Simulation summary

cubic Sn (Fm-3m) by DFT (LDA) -> DOS within ~0.2 eV of EF 0.511 states/eV per atom, mean magnitude of the group velocity on the Fermi surface 15.55 10⁵ m/s
(111)-oriented AuCu3-type ScIn3 surface, t_film = 7.7 Å by DFT-PBE (remark: doubtful) -> DOS within ~0.2 eV of EF 0.674 states/eV per atom
(100)-oriented rutile VO2 surface, t_film = 4.5 Å by DFT-PBEsol -> DOS within ~0.2 eV of EF 0.388 states/eV per atom, spin polarization near the Fermi level 96.98 %, largest on-site spin moment 1.020 μ_B
NbWS4 (Cm), sheet, 1 layer by r2SCAN+rVV10 -> DOS within ~0.2 eV of EF 0.434 states/eV per atom
D022 TiAl3 (I4/mmm), (100) surface, 11.5 Å film by BLYP -> DOS within ~0.2 eV of EF 0.658 states/eV per atom
(100)-oriented D022 VPd3 surface, t_film = 7.6 Å by DFT-PBEsol -> DOS within ~0.2 eV of EF 1.008 states/eV per atom, spin polarization near the Fermi level 41.79 %, largest on-site spin moment 1.223 μ_B
Ga, thin film exposing the (010) face, about 12 Å thick, with mercury in place of the outermost gallium by DFT-PBE -> DOS within ~0.2 eV of EF 0.549 states/eV per atom
orthorhombic FeNiB2 (Pmc2_1) by DFT-r2SCAN (remark: doubtful) -> DOS within ~0.2 eV of EF 0.172 states/eV per atom